Simulation summary

According to r²SCAN, tetragonal TaCo2Rh [#123] has a μ_0M_s of 0.41 T and a spin polarization P at the Fermi energy of -87 %.